{"compound": "MoO(NH3)* → MoO* + NH3* on the Mo/N-terminated β-Mo2N(001) surface", "method": "optB88-vdW//rev-vdW-DF2", "remark": "the same calculation in rev-vdW-DF2 missed its lab check", "forward activation barrier from the adsorbed reactant [eV]": 1.12}
{"compound": "amorphous 5:1:6 indium-gallium-zinc oxide", "system": "Zn atom (bonded to 4 O at 1.91 to 1.99 Å) (the higher in coupling of 2 such), non-defective cell, melt-quench realization 2", "method": "LAK on r²SCAN geometries", "remark": "such values missed their lab check; a learned potential made the glass", "electric quadrupole interaction constant C_Q(⁶⁷Zn) [MHz]": -12.3}
{"compound": "gaseous HfHCl⁺", "system": "doublet, cation of: chlorohydridohafnium", "method": "ωB97X-D3(BJ)", "R_Hf–H [Å]": 1.788, "R_Hf–Cl [Å]": 2.226, "angle Cl-Hf-H [degrees]": 103}
{"compound": "clean Mo(110)", "system": "reacted WCl5 (split into ClW (on Mo) and 4 × Cl (on Mo)), coverage 0.89 × 10¹⁴ cm⁻²", "method": "r²SCAN on r²SCAN+rVV10 geometries", "remark": "other products may be lower", "post-adsorption work function φ [eV]": 4.97}
{"compound": "CH3 on the Al-terminated (100) surface of RuAl", "method": "optB88-vdW//rev-vdW-DF2", "remark": "the same calculation in rev-vdW-DF2 missed its lab check", "adsorption energy ΔE_ads (exothermic negative) [eV]": -2.38, "formation energy relative to CH4(g) and H2(g) [eV]": 0.03}
{"compound": "B2H6 on amorphous SiO2 with 4.1 OH/nm²", "system": "coverage 0.69 × 10¹⁴ cm⁻², molecular state", "method": "HSE06-D3//r²SCAN+rVV10", "remark": "the same calculation in r2SCAN+rVV10 missed its lab check; one small patch, and a learned potential made the glass; the surface is metastable, as it has a lower form", "adsorbate binding energy Eb (more negative = stronger binding) [eV]": -0.45}
{"compound": "the gas-phase dissociative ionization e⁻ + PtO2 → PtO + O⁺ + 2 e⁻", "method": "r²SCAN-D4//ωB97X-D3(BJ)", "remark": "not checked against measurements", "thermodynamic energy threshold E_thr at 0 K [eV]": 18.73}
{"compound": "amorphous indium-gallium oxide (1:2 In:Ga)", "system": "Ga atom (bonded to 4 O; 3.26 Å from the defect) at interstitial H (charge -1; as H on metal; nearest metals In at 1.9 Å, In at 1.9 Å, Ga at 2.7 Å, Ga at 2.8 Å and Ga at 3.3 Å)", "method": "HSE06 on r²SCAN geometries", "remark": "such values missed their lab check; a learned potential made the glass; usually not the lowest form at this charge", "gallium-71 quadrupolar coupling C_Q [MHz]": -15.3}
{"compound": "3-atom Ru cluster on TiN(111), with a full layer of O in the places of the next N, and H on one O in three", "system": "most favorable adsorption geometry found, cluster unreacted with the surface", "method": "PBEsol", "remark": "the same calculation in r2SCAN+rVV10 missed its lab check; rests on an intact structure that is metastable against reacting with the surface; an idealized termination", "energy released per atom when isolated adatoms aggregate into the cluster (positive if exothermic) [eV]": 1.00, "energy required to detach a single atom from the cluster onto the bare surface as an isolated adatom [eV]": 2.02, "E/atom above the bulk metal [eV]": 3.99, "per-atom atomization energy of the supported cluster, to free atoms and the bare surface [eV]": 3.78}
{"compound": "migration of the F atom from a deeper site toward the Si-terminated (111) surface of CoSi2", "system": "most weakly bound atom of a 4.0 atoms/nm² F adlayer (2 per cell), the rest remaining adsorbed, from its most stable site at a depth of 2.58–5.16 Å to its most stable subsurface site within 2.58 Å of the surface", "method": "r²SCAN+rVV10 on rescaled rev-vdW-DF2 geometries", "remark": "not checked against measurements; the thin clean slab is slightly more stable with its upper planes slid; a whole plane shifted sideways, so it may depend on the slab's size; the saddle leads to a state with a displaced host atom", "overall activation energy (no ZPE) [eV]": 0.36}
{"compound": "yuanjiangite (AuSn)", "method": "r²SCAN", "remark": "not checked against measurements", "ρλ along the a axis at constant λ [×10⁻¹⁶ Ω m²]": 10.6, "product of bulk resistivity and electron mean free path for current along c, with constant mean free path [×10⁻¹⁶ Ω m²]": 12.2, "direction-averaged ρ₀λ product (constant mean free path approximation) [×10⁻¹⁶ Ω m²]": 11.1}
{"compound": "the reaction H2O* + F* → HF* + OH* on Ir(211)", "method": "rev-vdW-DF2", "remark": "this method missed its lab check; the saddle is mainly another motion than the bond's breaking", "reaction barrier referenced to the separately adsorbed reactants [eV]": 0.29}
{"compound": "the gas-phase dissociative ionization e⁻ + MoO2Cl(OEt) → MoO2(OEt)⁺ + Cl + 2 e⁻", "method": "PBE0-D3(BJ)//ωB97X-D3(BJ)", "remark": "not checked against measurements", "thermodynamic energy threshold E_thr at 0 K [eV]": 12.78}
{"compound": "pristine NiAl(110)", "system": "B atom (bonded to 3 Cl, and to Ni of the surface) of intact adsorbed BCl3, coverage 1.08 × 10¹⁴ cm⁻²", "method": "RPBE ΔSCF on r²SCAN+rVV10 geometries", "remark": "not checked against measurements", "ΔEB(B 1s) relative to B bound to 3 Cl in BCl3(g), with the adsorbate-free work function φ added to the Fermi-referenced EB [eV]": -3.86}
{"compound": "model native oxide of Mo: a-MoO3, 4.1 OH nm⁻²", "system": "pyridine adsorbed, lateral cell area: 1.46 nm²", "method": "optB88-vdW//r²SCAN+rVV10", "remark": "not checked against measurements; one patch of a glass that a learned potential made", "molecular E_ads, negative for exothermic adsorption [eV]": -0.99}
{"compound": "HZO", "space_group": "P2_1, #4", "system": "P(i), ordered alloy, elemental reference states for all atomic chemical potentials", "method": "r²SCAN with HSE06 band edges", "remark": "a lower state may be missing; not checked against measurements", "formation energy with the Fermi level at midgap [eV]": 4.27, "favoured charge state with the Fermi energy at the middle of the band gap [e]": 3}
{"compound": "LaRhGe3", "space_group": "I4mm", "system": "r2SCAN structure", "method": "PBEsol + Boltzmann transport with a constant mean free path", "remark": "not checked against measurements", "transverse Lorentz-force magnetoresistance Δρ/ρ (mean over three axes, B × MFP = 100 T nm) [%]": 1.3, "transverse Lorentz-force magnetoresistance Δρ/ρ (mean over three axes, B × MFP = 1000 T nm) [%]": 37, "longitudinal orbital magnetoresistance Δρ/ρ at Bℓ = 100 T nm, averaged over three axes [%]": 0.65, "longitudinal orbital magnetoresistance Δρ/ρ at Bℓ = 1000 T nm, averaged over three axes [%]": 13}
{"compound": "a-Si3N4 with 4.3 NH2/nm² and 4.3 NH/nm²", "system": "reaction Mo(CO)6 → Mo(CO)5* + CO at a full inhibitor layer of acetic acid (bound by AcOH + NH2* → C2H3O2* + NH3; 4.3 per nm²), supercell area 1.16 nm², p_gas = 10 Pa", "method": "transition-state theory on HSE06-D3(BJ)//r²SCAN+rVV10", "remark": "not checked against measurements; its edge-sharing tetrahedra may be unusually reactive; one patch of a glass that a learned potential made; the slab has a lower form; with estimated vibrations", "common logarithm of the net per-site reaction rate in s⁻¹ at 150 °C, competition from other reactions ignored": -16.9, "common logarithm of the net per-site reaction rate in s⁻¹ at 250 °C, competition from other reactions ignored": -13.8, "common logarithm of the net per-site reaction rate in s⁻¹ at 350 °C, competition from other reactions ignored": -11.6}
{"compound": "gas-phase ion-pair formation e⁻ + 2-C4F6 → CF3CC⁻ + CF3⁺ + e⁻", "system": "parent molecule: hexafluoro-2-butyne", "method": "ωB97M-V//ωB97X-D3(BJ)", "remark": "not checked against measurements", "thermodynamic energy threshold E_thr at 0 K [eV]": 10.23}
{"compound": "aqueous-phase Si–Br scission of SiH3-Br by the HF2⁻ ion", "system": "3 additional explicit water molecules, 1 M etchant, associative mechanism", "method": "ωB97M-V/SMD//B3LYP-D4", "remark": "this method missed its lab check; no saddle was found, so a constrained structure stands in for it", "Gibbs free energy of TS2 (Si–Br bond cleavage) relative to the separated reactants at 25 °C [kJ/mol]": -16.2}
{"compound": "wz-ZnO with 2.08% of the O sites vacant and no compensating defects", "system": "Zn48O47 cell at zero stress, uniform ferroelectric switching through the h-BN-like structure", "method": "LDA", "remark": "the same calculation in r2SCAN+rVV10 missed its lab check; real films switch at far lower fields", "Ec (intrinsic, max. path slope, forward) [MV/cm]": 20.9, "backward-switching intrinsic Ec, from the steepest gradient of the energy–polarization path [MV/cm]": 20.9}
{"compound": "dissociation of adsorbed WOBr into adsorbed WBr and O on W(110)", "method": "rev-vdW-DF2", "remark": "further bonds break past the saddle", "r(W···O) of the scissile bond in the transition structure [Å]": 2.73, "magnitude of the imaginary frequency at the transition state in the rigid-slab approximation [cm-1]": 34, "net adsorbate charge at the transition state from Bader analysis [e]": -1.43, "zero-point vibrational energy correction to the forward reaction barrier [eV]": -0.02}
{"compound": "H3PO4-assisted hydrolysis of the Si–N bond in the silicon nitride cluster model Si(NH2)2(OH)-NHSiH3 in aqueous solution", "system": "3 additional explicit water molecules, 1 M etchant, associative mechanism", "method": "ωB97M-V/SMD//B3LYP-D4", "remark": "this method missed its lab check", "ΔGRC relative to isolated reactants (T = 25 °C) [kJ/mol]": -6.7, "ΔG of the first intermediate (adduct) vs. separated reactants at 25 °C [kJ/mol]": -41.3, "Gibbs energy ΔG at 25 °C of transition state 2 (2 hydrogen transfers) referenced to infinitely separated reactants [kJ/mol]": -24.1, "ΔG(IM2) relative to isolated reactants (adduct, T = 25 °C) [kJ/mol]": -60.5, "G_rel of the 3rd TS (Si-O bond-forming step, T = 25 °C, zero at separated reactants) [kJ/mol]": -27.0, "free energy of adduct intermediate IM3 with respect to the isolated reactants at 25 °C [kJ/mol]": -36.8}
{"compound": "H interstitial in amorphous In-Ga-Zn-O (In:Ga:Zn = 4:1:1)", "system": "174-atom model no. 2, EF = E_CBM, chemical potential from ½H2", "method": "HSE06 (relaxed in HSE06)", "remark": "a learned potential made the glass; not checked against measurements", "formation energy of the energetically most favourable site, charge +1 [eV]": -1.23, "defect formation energy at the lowest-energy site (q = -1, only the hydride counted for q = -1) [eV]": 0.78}
{"compound": "ligand-elimination step Ru(CH2CHCH2)* + O* → Ru* + CH2CHCH2O* on Ru(0001)", "method": "r²SCAN+rVV10//rev-vdW-DF2", "remark": "this method puts whole depositions too far uphill", "ΔrE for separately adsorbed species [eV]": 0.94}
{"compound": "aqueous cleavage of the Si-N bond of Si(OSi(OH)3)(OH)2-NHSiH3 (a cluster model of nitride with silica on it) by acid hydrolysis with H3O⁺", "system": "3 additional explicit water molecules, 1 M etchant, associative mechanism", "method": "r²SCAN-D4/SMD//B3LYP-D4", "remark": "this method missed its lab check; ωB97M-V's Si-N barriers are far below those from measured etch rates", "overall free-energy barrier ΔG‡ (25 °C, largest climb from the reactants or any earlier minimum) [kJ/mol]": 34.1, "log10(k_Eyring/s⁻¹) per bond at 25 °C with 1 mol/L etchant": 6.8}
{"compound": "clean Cu(111)", "system": "tetrakis(dimethylamido)hafnium adsorbed on a full inhibitor layer of benzenethiol (bound by PhSH → C6H5S* + ½ H2; 5.4 per nm²), less one molecule per cell,, lateral cell area: 1.48 nm²", "method": "r²SCAN+rVV10", "minimum N(molecule)–H(inhibitor) distance [Å]": 2.56, "height of the precursor Hf atom above the topmost heavy atom of the undisturbed layer [Å]": 4.0, "total Bader charge of the adsorbed molecule [e]": 0.01}
{"compound": "gas-phase reaction Zr(iBu)(OMe)3 → Zr(OMe)3 + iBu", "method": "ωB97M-V//PBE0-D3(BJ)", "remark": "not checked against measurements", "BDE_298 [kJ/mol]": 284.5, "reaction Gibbs free energy at 298 K and 1 bar [kJ/mol]": 227, "reaction Gibbs free energy at 500 K and 1 bar [kJ/mol]": 184, "reaction Gibbs free energy at 700 K and 1 bar [kJ/mol]": 142}
{"compound": "gas-phase reaction AlCpCl2 → AlCl2 + Cp", "method": "ωB97M-V//PBE0-D3(BJ)", "remark": "not checked against measurements", "BDE_298 [kJ/mol]": 347.5, "reaction Gibbs free energy at 298 K and 1 bar [kJ/mol]": 291, "reaction Gibbs free energy at 500 K and 1 bar [kJ/mol]": 253, "reaction Gibbs free energy at 700 K and 1 bar [kJ/mol]": 216}
{"compound": "amorphous indium-zinc oxide (5:1 In:Zn)", "system": "102 O atoms, non-defective cell, melt-quench realization 2", "method": "r²SCAN with semicore states", "remark": "such values missed their lab check; a learned potential made the glass", "mean absolute C_Q(¹⁷O) (all sites) [MHz]": 2.98, "mean absolute value of C_Q (e²qQ/h) for ¹⁷O at the 30 sites bound to 3 metal centres [MHz]": 4.47, "mean absolute value of C_Q (e²qQ/h) for ¹⁷O at the 71 sites bound to 4 metal centres [MHz]": 2.39}
{"compound": "SiCl4 on AlN(10-10) with OH on all top Al sites and H on all top N sites, one per site", "system": "coverage 1.08 per nm², reacted: split into SiCl3 (on O) and Cl (unbound), 1 Si-Cl bond opened", "method": "ωB97M-V//r²SCAN+rVV10", "remark": "not checked against measurements; the surface is metastable, as it has a lower form; other products may be lower", "energy of reactive adsorption from the gas phase, negative for exothermic adsorption [eV]": -1.49}
{"compound": "oxygen vacancy in amorphous mixed Ga–Zn oxide, metal ratio Ga:Zn = 1:2", "system": "S5 (156-atom structural model)", "method": "HSE06 (relaxed in HSE06) + transition-state theory with r²SCAN prefactors", "remark": "a learned potential made the glass; not checked against measurements", "lg(D / cm² s⁻¹) at 100 °C, Fermi level at EC, with trapping at charge 0": -26.5, "lg(D / cm² s⁻¹) at 200 °C, Fermi level at EC, with trapping at charge 0": -20.7, "lg(D / cm² s⁻¹) at 300 °C, Fermi level at EC, with trapping at charge 0": -17.0, "lg(D / cm² s⁻¹) at 400 °C, Fermi level at EC, with trapping at charge 0": -14.4}